Simulation summary

ordered CdS₀.₂Se₀.₈ [R3m, no. 160]
functional: DFT (PBEsol)
remark: without LO-TO splitting
highest zone-center phonon: 273 cm⁻¹

Ba₂ZrTaO₆ [Fm-3m, no. 225]
functional: HSE06 hybrid DFT
remark: without LO-TO splitting
highest zone-center phonon: 766 cm⁻¹

Ta₂W₂Cu [I4/mmm, no. 139]
functional: PET-OMat-S (machine-learned potential)
remark: without LO-TO splitting
highest zone-center phonon: 190 cm⁻¹

In4AlN5 [I-4m2]
functional: GFN1-xTB (tight binding)
remark: without LO-TO splitting
highest zone-center phonon: 459 cm⁻¹